| formula | symmetry | functional | remark | result |
|---|---|---|---|---|
| NaSbO₃/PbTi₀.₇₅Ge₀.₂₅O₃ (substrate: LSAT(001)) | - | a dielectric-dependent hybrid + SOC | - | hole barrier from the first layer into the second -2.04 eV; calculated first layer's gap 3.64 eV; calculated second layer's gap 2.47 eV |
| Mo/CdSe(101̄0) interface | - | r²SCAN | - | interface energy 1.16 J/m² |
| Mn₂Ga₅ | P4/mbm | r²SCAN | - | calculated band gap 0.00 eV |
| antiperovskite Sr₃BiN(100) covered by cubic RbI(100) | - | r2SCAN+rVV10 with HSE06 band edges | - | valence offset (film less substrate) -4.20 eV; conduction offset (film less substrate) -0.317 eV |
| sillenite Bi₁₂GeO₂₀(110) covered by rock-salt LiF(100) | - | r2SCAN+rVV10 with HSE06 band edges | - | valence offset (film less substrate) -3.08 eV; conduction offset (film less substrate) 5.40 eV |
| orthorhombic V₂MoO₈(010)/orthorhombic MoO₃(100) | - | r2SCAN+rVV10 | - | work of separation 0.495 J/m²; shortest distance across 2.27 Å; interface dipole 0.408 eV |
| cubic ScS(100)/cubic MgS(100) | - | r2SCAN+rVV10 | this method failed a lab check: work of separation | work of separation 1.30 J/m² |
| NaCl-type LiH(100)/hexagonal CuAlO₂(101̄0) | - | r2SCAN+rVV10 | - | work of separation 0.633 J/m²; shortest distance across 1.85 Å; interface dipole -0.697 eV |
| P63/mmc Hf(10-11) on Pnma SrSnO3(001) | - | r2SCAN+rVV10 with HSE06 band edges | this method failed a lab check: a barrier's change between two metals on one substrate | electron barrier -0.444 eV; hole barrier 4.02 eV |
| trigonal GaPO₄(0001) covered by trigonal GaAsO₄(0001), coincidence cell 2 | - | r2SCAN+rVV10 with HSE06 band edges | - | valence offset (film less substrate) -0.271 eV; conduction offset (film less substrate) -1.67 eV |
| orthorhombic Sc₂S₃(001)/orthorhombic Sc₂Se₃(001) | - | r2SCAN+rVV10 | - | work of separation 1.31 J/m²; shortest distance across 2.62 Å; interface dipole -0.325 eV |
| tetragonal CuAlS₂(110) covered by TiO₂(101) (I4₁/amd) | - | r2SCAN+rVV10 with HSE06 band edges | - | valence offset (film less substrate) -2.55 eV; conduction offset (film less substrate) -2.09 eV |
| InAs₀.₅P₀.₅/In₀.₃₁₂₅Al₀.₆₈₇₅As (substrate: InP(001)) | - | HSE06 + SOC | - | electron barrier from the first layer into the second 0.728 eV; hole barrier from the first layer into the second 0.147 eV; calculated first layer's gap 0.834 eV; calculated second layer's gap 1.71 eV |
| cubic Si(111) covered by wurtz-stannite Cu₂HgSiSe₄(010) | - | r2SCAN+rVV10 with HSE06 band edges | - | valence offset (film less substrate) -0.832 eV; conduction offset (film less substrate) -0.908 eV |
| cubic KMgF₃(100)/rhombohedral LiCoO₂(101̄4) | - | r2SCAN+rVV10 | - | work of separation 1.67 J/m²; shortest distance across 2.01 Å; interface dipole -0.731 eV |
| SrPbCdO₄ | Pmc2₁ | r²SCAN | - | formation energy -1.74 eV per atom |
| BaTiO₃/KTaO₃ (substrate: Y₀.₅Bi₀.₅ScO₃(001)) | - | a dielectric-dependent hybrid + SOC | this method failed a lab check: barrier for electrons | electron barrier from the first layer into the second 0.157 eV |
| hexagonal V₂AlC(101̄0)/tetragonal GeO₂(100) | - | r2SCAN+rVV10 | this method failed a lab check: work of separation | work of separation 2.19 J/m² |
| TiZr/amorphous Al₂O₃ | - | r²SCAN | a learned potential made the glass; this method failed a lab check: effective work function on HfO₂ | effective work function 3.71 eV |
| 1L-PtTe₂ in contact with Ti₂CCl₂ | - | r2SCAN+rVV10 with HSE06 band edges | this method failed a lab check: a barrier's change between two contacts, against spectra | electron barrier 0.893 eV; hole barrier -0.242 eV |
| P-6m2 NbN(10-10) on F-43m ZnTe(110) | - | r2SCAN+rVV10 with HSE06 band edges | this method failed a lab check: a barrier's change between two metals on one substrate | electron barrier 1.68 eV; hole barrier 0.357 eV |
| cubic ScPd₃(110)/cubic GaN(110) | - | r2SCAN+rVV10 | - | shortest distance across 2.14 Å; interface dipole -0.532 eV |
| R-3m YOF(0001) on P-3m1 Sm2O2S(0001) | - | r2SCAN+rVV10 | - | work of separation 1.77 J/m²; shortest distance across 2.28 Å; interface dipole 0.715 eV |
| In₀.₃₁₂₅Ga₀.₆₈₇₅As₀.₇₅Sb₀.₂₅/In₀.₂₅Al₀.₇₅As₀.₅Sb₀.₅ (substrate: InP(001)) | - | HSE06 + SOC | - | electron barrier from the first layer into the second 0.813 eV; hole barrier from the first layer into the second 0.137 eV; calculated first layer's gap 0.495 eV; calculated second layer's gap 1.44 eV |